## Zr3P2S3 (P-62m)
PW91 results
calculated E$_{gap}$: 0.00 eV

## PtAgCuAl (Pmmm), -1.6% uniaxial strain along [010]
r2SCAN meta-GGA results
calculated E$_{gap}$: 0.00 eV